First-principles data

With DFT (PBE), we obtain for the (100) facet of tetragonal O₈SiSnZr₂ (I4̄m2) (d_slab = 10.2 Å) a mean distance to the nearest neighbour of 1.857 Å, a distance between the film's outermost nuclei of 9.580 Å and a shortest distance between two atoms of 1.643 Å.
With DFT (PBEsol), we obtain for the (112̄0) facet of α-nickel sulphide (P6₃/mmc) (d_slab = 5.1 Å) a mean distance to the nearest neighbour of 2.215 Å, a distance between the film's outermost nuclei of 3.425 Å and a shortest distance between two atoms of 2.196 Å.
With DFT (PBE), we obtain for the (100) facet of monoclinic Nb₂S₅ (C2) (d_slab = 15.6 Å) a mean distance to the nearest neighbour of 2.288 Å, a distance between the film's outermost nuclei of 14.28 Å and a shortest distance between two atoms of 2.168 Å.
With DFT (PBEsol), we obtain for the (100) facet of tetragonal CrNbO₄ (chromium orthoniobate) (I4̄m2) (d_slab = 5.8 Å) a mean distance to the nearest neighbour of 1.886 Å, a distance between the film's outermost nuclei of 4.442 Å and a shortest distance between two atoms of 1.812 Å.
Calculations on the (100) facet of orthorhombic Cd₄MgTe₅ (Imm2) (d_slab = 4.7 Å) with DFT (PBE) yield a mean distance to the nearest neighbour of 2.777 Å, a distance between the film's outermost nuclei of 2.891 Å and a shortest distance between two atoms of 2.745 Å.
With DFT (PBEsol), we obtain for the (001) facet of monoclinic PdSSe (P2₁/c) (d_slab = 8.4 Å) a mean distance to the nearest neighbour of 2.267 Å, a distance between the film's outermost nuclei of 6.285 Å and a shortest distance between two atoms of 2.033 Å.
With r2SCAN meta-GGA, we obtain for the (112̄0) facet of rhombohedral CsSbF₆ (caesium hexafluoroantimonate) (R3̄) (d_slab = 11.3 Å) a mean distance to the nearest neighbour of 2.045 Å, a distance between the film's outermost nuclei of 10.82 Å and a shortest distance between two atoms of 1.888 Å.
Calculations on the (100) facet of orthorhombic GeSiW (Cmmm) (d_slab = 7.0 Å) with DFT (PBE) yield a mean distance to the nearest neighbour of 2.560 Å, a distance between the film's outermost nuclei of 5.104 Å and a shortest distance between two atoms of 2.498 Å.